* α-cristobalite SiO2(101) with 4.9 single silanols per nm², band of the O-H stretch of weakly hydrogen-bonded OH bonded to Si (the lower in wavenumber of 2 such; 2 modes per cell) at the reacting site before the step O-HfCl3* + Me2NNH2 → O-HfCl2(NHNMe2)* + HCl (earlier: HfCl4 binds at O-H and loses Cl as HCl), 1.6 nm² cell: rev-vdW-DF2 (remark: not checked against measurements) infrared band strength per cell for out-of-plane polarisation 39 km/mol